DFT results

PET-OMat-S (machine-learned potential) gives Pt2Co3Mn3 (P-4m2) an enthalpy of formation of -0.09 eV/atom.

DFT (PBE) predicts that Ga2SbAs (Pmm2) (+2% biaxial strain in the (001) plane) has a cell volume per atom of 27.4 Å³ per atom.

DFT (PBEsol) predicts that Zn3SSe2 (I-4m2) has a C33 of 94.20 GPa, a C44 of 40.78 GPa, a ν_VRH of 0.311, a vL (polycrystal) of 4.673 km s⁻¹, a transverse sound velocity vt of the polycrystalline aggregate of 2.446 km s⁻¹ and a Debye temperature (elastic) of 293.9 K.

LAK gives Pb2Si (Imm2) a near-Fermi-level density of states (DOS, window half-width ≈ 0.2 eV) of 0.193 states/eV per atom.

RPBE gives NaK2SbCl6 (Fm-3m) a theoretical bandgap energy of 3.09 eV.

DFT (PBEsol) predicts that HfGe2SiO8 (Pm) (+1.6% biaxial strain in the (001) plane) has a cell volume per atom of 9.9 Å³ per atom.

GFN1-xTB (tight binding) predicts that Sn5Ge3Si4 (P3m1) (-3% uniaxial strain along [1-100]) has a cell volume per atom of 26.8 Å³ per atom.

DFT-LDA gives Ga2PAs (P3m1) a theoretical Eg^dir of 0.651 eV. Experiment gives GaP0.5As0.5 (alloy, F-43m) a smallest direct gap of 2.04 eV (polycrystal, 1e+17 carriers per cm³, 300 K, electroreflectance).